DFT results

We ran SOGGA on ordered In₂Se₀.₅S₀.₅ (Pm, monoclinic) and found that its average DOS within approximately ±0.4 eV of the Fermi level is 0.289 states/eV per atom.
We ran r²SCAN+rVV10 on the (010) surface of Rb2NaMnO4 (P21/m) (14.9 Å film) and found that its largest local magnetic moment (spin contribution) is 1.534 μ_B.
We ran HSE06 on the (100) surface of Pt4PdCu4 (I4/mmm) (8.0 Å film) and found that its average DOS within approximately ±0.2 eV of the Fermi level is 0.400 states/eV per atom.
We ran PBEsol on a Co substitutional on Ni in SnNiBaGe₂ (I4mm, tetragonal) (1 in 5) and found that its average DOS within approximately ±0.4 eV of the Fermi level is 0.413 states/eV per atom.
We ran r²SCAN+D3(BJ) on rutile-type CaCl₂ and found that its formation energy is -2.80 eV per atom. As measured, CaCl2 (hydrophilite, Pnnm) has a formation enthalpy of -795.8 kJ/mol (298.15 K).
We ran mBEEF on PbInTlCaBr₆ (R3, rhombohedral) and found that its hole effective mass (harmonic mean over directions) is 4.090 mₑ.
We ran BEEF-vdW on a Hf substitutional on Nb (next to 1 C and 5 N) in NbZrCN (P4mm, tetragonal) (25% Hf) and found that its average DOS within approximately ±0.4 eV of the Fermi level is 0.341 states/eV per atom.
When a Se substitutional on O in cubic ReO₃ (Pm3̄m, cubic) (1 in 24) is calculated with PBEsol, the average DOS within approximately ±0.4 eV of the Fermi level is 0.277 states/eV per atom.
When Pt₂Rh₃RuIr (Cm, monoclinic) is calculated with r²SCAN+SOC, the formation energy is -0.01 eV per atom.
When CuHf₂Ge₂ (C2/m, monoclinic) is calculated with SevenNet-0 (machine-learned potential), the formation energy is -0.56 eV per atom.
We ran HSE06 on the (110) surface of ordered HgS₀.₅Te₀.₅ (I4̄2d, tetragonal) (4.4 Å film) (remark: doubtful: it includes the strain energy of another functional's geometry) and found that its γ_surf is 0.08 J/m2.
When the (100) surface of Sn₂Nb (I4/mcm, tetragonal) (10.3 Å film) is calculated with r²SCAN+rVV10 (remark: doubtful: it includes the strain energy of another functional's geometry), the γ_surf is 1.84 J/m2.